We ran DD-PBE0 on HSE06 geometries on the germanium–carbon complex (Ge_Al–C_Al) in α-alumina (charge -1, spin 1/2, about C3 symmetry, nucleus: O with 3 Al at 1.84 to 1.93 Å and 1 Ge at 1.89 Å, 1.89 Å from the atom with the most spin, mean of 3 alike) (remark: this charge is never the stable one) and found that its isotropic ¹⁷O hyperfine coupling a is -84.0 MHz, its axial ¹⁷O hyperfine coupling b (A∥ = a + 2b) is -17.5 MHz, its quadrupole coupling eQVzz/h of ¹⁷O is 1.95 MHz and its net spin on the atom (in its Voronoi cell) is 0.101 electrons.